DFT results

RPBE predicts that Ba6AgIn (P-6m2) (at 1.5 GPa) has a density of states within about 0.2 eV of the Fermi level of 1.254 states/eV per atom.
DFT (LDA) gives ReNbTe4 (P3m1) a density of states within about 0.2 eV of the Fermi level of 0.841 states/eV per atom, a spin polarisation near the Fermi level of 21.46 % and a largest spin moment on one atom of 0.566 μB.
LDA (VWN) gives NbTaS$_3$Se (P3m1) (+1.6% biaxial strain in the (0001) plane) a density of states within about 0.2 eV of the Fermi level of 0.864 states/eV per atom.
DFT-PBEsol gives IrLaGe (I4$_1$md) a density of states within about 0.2 eV of the Fermi level of 0.540 states/eV per atom, a shear modulus (Hill average) of 22.60 GPa, a Young's modulus (Hill average) of 63.70 GPa, an elastic constant C11 of 156.4 GPa, an elastic constant C12 of 70.58 GPa and an elastic constant C13 of 109.7 GPa.
DFT-PBEsol gives alpha-TiO (+2% biaxial strain in the (001) plane, other dimensions held) (remark: doubtful) a density of states within about 0.2 eV of the Fermi level of 0.414 states/eV per atom.
DFT (LDA) gives ZnCu$_3$S$_4$ (P3m1) a density of states within about 0.2 eV of the Fermi level of 0.601 states/eV per atom.
revPBE+SOC gives fluorite-type Sn$_2$Pt a density of states within about 0.2 eV of the Fermi level of 0.360 states/eV per atom and a mean Fermi velocity of 8.375 10⁵ m/s.
DFT-PBEsol gives Fe$_3$Mn$_2$ (Fmmm) (+2.4% uniaxial strain along [010]) a density of states within about 0.2 eV of the Fermi level of 1.321 states/eV per atom, a spin polarisation near the Fermi level of 48.82 %, a largest spin moment on one atom of 2.244 μB, an energy relative to the unstrained cell of 5.369 meV/atom and a uniaxial stress, positive in tension of 6.714 GPa.
DFT-PBEsol predicts that Ni$_4$PdCoFe$_2$ (Pmmm) has a density of states within about 0.2 eV of the Fermi level of 0.682 states/eV per atom, a spin polarisation near the Fermi level of -56.82 % and a largest spin moment on one atom of 2.838 μB.
DFT-PBE gives PdNiGe (P4/nmm) a density of states within about 0.2 eV of the Fermi level of 0.164 states/eV per atom.
DFT-PBE gives Fe$_2$LaPbO$_6$ (R32) a density of states within about 0.2 eV of the Fermi level of 0.338 states/eV per atom, a spin polarisation near the Fermi level of -46.29 % and a largest spin moment on one atom of 2.975 μB.
rVV10 predicts that SnAgLi$_2$ (Fm$\bar{3}$m) has a density of states within about 0.2 eV of the Fermi level of 0.308 states/eV per atom, a mean Fermi velocity of 10.30 10⁵ m/s, a shear modulus (Hill average) of 17.20 GPa, a Young's modulus (Hill average) of 45.26 GPa, an elastic constant C11 of 47.55 GPa and an elastic constant C12 of 37.64 GPa.
DFT (LDA) gives TaMo3N4 (P-3m1) (on the lattice of VMo3N4) a density of states within about 0.2 eV of the Fermi level of 0.335 states/eV per atom.
DFT-PBEsol predicts that Heusler Pd$_2$MnGe (Fm$\bar{3}$m) has a density of states within about 0.2 eV of the Fermi level of 0.497 states/eV per atom, a mean Fermi velocity of 5.617 10⁵ m/s, a spin polarisation near the Fermi level of -11.29 % and a largest spin moment on one atom of 3.655 μB.
DFT (LDA) gives WNbS$_3$Se (P3m1) (-2.4% biaxial strain in the (0001) plane, other dimensions held) a density of states within about 0.2 eV of the Fermi level of 0.424 states/eV per atom.
DFT-r2SCAN predicts that AlWNbC (P$\bar{6}$m2) (at 8 GPa) has a density of states within about 0.2 eV of the Fermi level of 0.343 states/eV per atom.